formula; space group; functional; result
Au4Ba7Zn; Cm; DFT-r2SCAN; net spin moment 0.01 μB/atom
Cr2MnSi6; C222; DFT-r2SCAN; "Cr 3d electron count per atom (filled states) 5.6; occupied Cr 3d band centre relative to EF -2.60 eV; Mn 3d electron count per atom (filled states) 6.2; occupied Mn 3d band centre relative to EF -2.56 eV; Si 3p electron count per atom (filled states) 2.7; occupied Si 3p band centre relative to EF -5.83 eV"